{"formula": "amorphous Ga-Zn oxide (Ga:Zn = 2:1)", "case": "O atom (bonded to 3 Ga; 2.54 Å from the defect) at interstitial H (charge +1; as a hydroxyl; nearest metals Zn at 2.3 Å, Ga at 2.4 Å, Zn at 2.8 Å, Ga at 3.0 Å and Ga at 3.1 Å)", "xc": "r2SCAN", "remark": "not checked against measurements; a learned potential made the glass; without the cell's charged background, about 0.2 eV higher per unit of positive charge; with the core hole its sign may differ", "initial-state O 1s binding-energy shift (relative to its element's mean in the defect-free film) [eV]": 0.43, "initial-state O 1s binding-energy shift (relative to the same atom without the defect) [eV]": 0.18}
{"formula": "rutile germanium(IV) oxide", "sg": "P4_2/mnm", "case": "vanadium substitutional on germanium, charge 0, spin 1/2, about D2h symmetry, nucleus: O with 2 Ge at 1.87 to 1.90 Å and 1 V at 1.91 Å, 1.91 Å from the atom with the most spin, mean of 4 alike", "xc": "HSE06", "net p spin on the atom (in its PAW sphere) [electrons]": -0.015}